Calculated properties

DFT (PBEsol) gives TiPdSi2 [Pmn2_1] a density of states within about 0.2 eV of the Fermi energy of 0.414 states/eV per atom, a shear modulus (VRH average) of 48.45 GPa, a Hill-averaged Young's modulus of 132.1 GPa, a VRH Poisson's ratio of 0.363, a longitudinal wave speed cL in a polycrystal of 6.035 km/s and a shear sound speed (polycrystalline) of 2.796 km/s.
mTASK gives Sm2O2S [P-3m1] a density of states within about 0.2 eV of the Fermi energy of 0.583 states/eV per atom, a spin polarization near EF of 100 % and a max. atomic spin moment ms of 4.982 μ_B.